Formula & Method & Interlayer distance at the interface [Å] \\
\hline
NaTaO3(010) (orthorhombic perovskite structure) covered by Pd(111) & r2SCAN+rVV10 & 2.22 \\
YOF(0001) (rhombohedral oxyfluoride structure) covered by RuAl(110) & r2SCAN+rVV10 & 2.23 \\
CuZn(110) on HfO2(210) (polar orthorhombic hafnia structure) & r2SCAN+rVV10 & 1.84 \\
Pt(111) on CaF2(111) (fluorite structure) & r2SCAN+rVV10 & 2.54 \\